{"formula": "orthorhombic HfTi₂N₂", "sg": "No. 71", "case": "at 10 GPa", "xc": "vdW-DF3-opt2", "volume [Å³ per atom]": 12}
{"formula": "trigonal CaMg₂BiAs", "sg": "No. 156", "xc": "PET-OMAD-S (machine-learned potential)", "bulk modulus [GPa]": 42}
{"formula": "orthorhombic ZnIn₂", "sg": "No. 65", "xc": "HISS", "remark": "doubtful: the k-mesh, or the interpolation on it, may be too coarse", "density of states within about 0.2 eV of the Fermi level [states/eV per atom]": 0.399}
{"formula": "orthorhombic WV₃C₄", "sg": "No. 38", "xc": "DFT (PBEsol)", "bulk modulus [GPa]": 229}
{"formula": "orthorhombic Ti₂Rh₂Co₃Ni", "sg": "No. 69", "xc": "hybrid DFT (HSE06)", "remark": "without LO-TO splitting", "top optical phonon [cm⁻¹]": 309}
{"formula": "rhombohedral Rb₂PbSe₂O₈", "sg": "No. 166", "xc": "WC", "hole mass (harmonic mean over directions) [m_e]": 2.815}
{"formula": "rhombohedral BaGa", "sg": "No. 166", "case": "+1.5% uniaxial strain along [11-20]", "xc": "hybrid DFT (HSE06)", "calculated band gap [eV]": 0.0}
{"formula": "hexagonal KGaSi", "sg": "No. 194", "xc": "DFT (r2SCAN)", "hole mass (harmonic mean over directions) [m_e]": 0.169}
{"formula": "tetragonal MgAl₂GeN₄", "sg": "No. 82", "xc": "hybrid DFT (HSE06)", "calculated band gap [eV]": 4.5}
{"formula": "Mg4N2BrI", "sg": "R-3m", "xc": "r2SCAN+SOC", "hole mass (harmonic mean over directions) [m_e]": 0.343}
{"formula": "orthorhombic Cu₂SiO₃", "sg": "No. 36", "case": "+1.6% biaxial strain in the (100) plane", "xc": "rVV10", "strain normal to the (100) plane [%]": -2.289}
{"formula": "rhombohedral MgPb₄Se₅", "sg": "No. 160", "xc": "DFT (r2SCAN)", "density [g/cm³]": 5.818, "mean distance to the nearest neighbour [Å]": 2.785, "lattice constant a [Å]": 4.247, "lattice constant c [Å]": 68.41, "mean distance from the Pb site to its 4 nearest neighbours [Å]": 2.991}
{"formula": "rhombohedral Mg₂Cu₃P", "sg": "No. 166", "xc": "DFT (PBEsol)", "remark": "without LO-TO splitting", "top optical phonon [cm⁻¹]": 336}
{"formula": "tetragonal LaScRu", "sg": "No. 129", "xc": "DFT (r2SCAN)", "volume [Å³ per atom]": 23}
{"formula": "orthorhombic SrPtO₃", "sg": "No. 63", "xc": "r2SCAN+D3(BJ)-ATM", "energy of formation [eV per atom]": -1.8}
{"formula": "rhombohedral Al₄PAs₂Sb", "sg": "No. 160", "case": "+3% uniaxial strain along [0001]", "xc": "DFT (PBEsol)", "remark": "without LO-TO splitting", "top optical phonon [cm⁻¹]": 406}
{"formula": "rhombohedral BeZn₄S₄Te", "sg": "No. 160", "case": "-3.6% uniaxial strain along [11-20]", "xc": "PET-MAD-S 1.6 (machine-learned potential)", "energy relative to the unstrained cell [meV/atom]": 7.369, "uniaxial stress, positive in tension [GPa]": -3.237}
{"formula": "orthorhombic GaO", "sg": "No. 71", "xc": "DSH", "calculated smallest direct gap [eV]": 3.884}
{"formula": "monoclinic NbSe₂Br₂", "sg": "No. 12", "xc": "rVV10", "lowest optical phonon at the zone centre (negative if imaginary) [cm⁻¹]": 55.96}
{"formula": "monoclinic Zr₂TaCN", "sg": "No. 5", "case": "on the lattice of Zr2VCN", "xc": "DFT (r2SCAN)", "electron-phonon coupling constant λ": 0.311, "electrons' mean free path at 300 K [nm]": 7.098}
{"formula": "Ta2MoCr", "sg": "Fm-3m", "xc": "LAK", "density of states within about 0.2 eV of the Fermi level [states/eV per atom]": 0.936, "mean Fermi velocity [10⁵ m/s]": 5.040}
{"formula": "tetragonal RuCu₄Al₅", "sg": "No. 123", "xc": "hybrid DFT (HSE06)", "density of states within about 0.2 eV of the Fermi level [states/eV per atom]": 0.187}
{"formula": "orthorhombic Eu₂Co₄AsP₃", "sg": "No. 38", "xc": "DFT (r2SCAN)", "remark": "doubtful: it relaxed to a cell whose proportions differ from the given one's by over 8%", "volume [Å³ per atom]": 16}
{"formula": "tetragonal Sr₂Cu₂NiO₂Se₂", "sg": "No. 139", "xc": "PBEsol+SOC", "net moment [μB per atom]": 0.1}